First-principles data

PBE gives AgZn [P4/mmm] (remark: without LO-TO splitting) a top zone-centre optical mode of 146 cm-1.

r²SCAN gives cubic SrTiO3 [Pm-3m] a bulk modulus K of 188 GPa. As measured, it has a bulk modulus of 174 GPa (perovskite, isotropic aggregate).

PBE gives trigonal Ge3N4 [P31c] (+3% biaxial strain in the (0001) plane) a CBM effective mass of 0.23 m_0.

PBE predicts that rhombohedral YZnGaO4 [R3m] has a calculated bandgap of 2.2 eV.

PBEsol predicts that monoclinic In2YAlN4 [Pm] has a hole effective mass (harmonic mean over directions) of 1.443 m_0, a polycrystalline shear modulus in the Voigt-Reuss-Hill approximation of 46.85 GPa and a polycrystalline Young's modulus (Hill) of 126.3 GPa.

PBE predicts that Cu2Zn [I4/mmm] has a calculated bandgap of 0.0 eV.

PET-OMAD-S (machine-learned potential) predicts that tetragonal ordered Hg0.75Zn0.25Te [P-4m2] (+1.2% biaxial strain in the (001) plane) (remark: without LO-TO splitting) has a top zone-centre optical mode of 168 cm-1.

PBEsol gives MgLu2O4 [I4/mmm] (remark: doubtful) a hole effective mass (harmonic mean over directions) of 1.281 m_0.

PBE gives orthorhombic ordered Ta0.5Nb0.5Ni3 [Pmm2] a longest Ta bond length in the first coordination shell of 2.639 Å.

rev-vdW-DF2 predicts that tetragonal SnF2 [P41212] (+1% biaxial strain in the (110) plane) has a calculated bandgap of 3.3 eV.

PET-MAD-S 1.6 (machine-learned potential) gives hexagonal ordered Ta0.5Nb0.5N [P-6m2] (remark: without LO-TO splitting) a top zone-centre optical mode of 670 cm-1.

PBEsol gives orthorhombic NbWMoSi6 [Fmm2] (-1.2% biaxial strain in the (001) plane) a V/N of 13 A^3/atom.

revTPSS gives tetragonal ordered Hf0.5Zr0.25Ti0.25O2 [I-42m] (+2% uniaxial strain along [110]) a hole effective mass (harmonic mean over directions) of 1.590 m_0, an elastic strain energy of -0.926 meV per atom and an axial stress under uniaxial loading (tensile positive) of -0.542 GPa.

PBE0@PBE gives gamma-P3N5 (-2.4% biaxial strain in the (001) plane) a calculated bandgap of 4.8 eV. In experiments on P3N5 (amorphous), the optical gap is 5.1 eV (film, approximate value).

PBE gives orthorhombic ZrSi2O6 [C222] (remark: doubtful: it includes the strain energy of another functional's geometry) a formation energy of -3.0 eV atom⁻¹.

SevenNet-0 (machine-learned potential) predicts that trigonal B6AsSb5 [P3m1] has a V/N of 18 A^3/atom.

MACE-MPA-0 (machine-learned potential) predicts that monoclinic AuAl2Bi2 [C2/c] (+1% uniaxial strain along [001]) has an elastic strain energy of 0.226 meV per atom and an axial stress under uniaxial loading (tensile positive) of 0.299 GPa.

SevenNet-l3i5 (machine-learned potential) predicts that trigonal HfZrTiN3 [P3m1] (-1% uniaxial strain along [0001]) has an elastic strain energy of 0.996 meV per atom and an axial stress under uniaxial loading (tensile positive) of -2.833 GPa.

r²SCAN gives tetragonal PbAl2TiO6 [P4/mmm] a calculated E_g^dir of 1.129 eV.

MACE-MPA-0+D3(BJ) (machine-learned potential) predicts that LaY2LuO6 [Pm] has a V/N of 14 A^3/atom.

AM05 predicts that monoclinic ordered In0.5Ga0.5S0.5Te0.5 [Pm] (remark: doubtful: the k-points may have missed a band edge, or a crossing of bands) has a CBM effective mass of 0.35 m_0.

rev-vdW-DF2 gives monoclinic PtMoTe4 [P2/m] (at 1 GPa) a density of states within about 0.2 eV of the Fermi energy of 0.687 states/eV per atom.

PBEsol gives TiSiC2 [P3m1] (at 12 GPa) a calculated E_g^dir of 1.278 eV.

PBEsol predicts that orthorhombic Hf2ZrNbO8 [Pmm2] (-1.2% uniaxial strain along [001]) has an elastic strain energy of 1.738 meV per atom and an axial stress under uniaxial loading (tensile positive) of -3.974 GPa.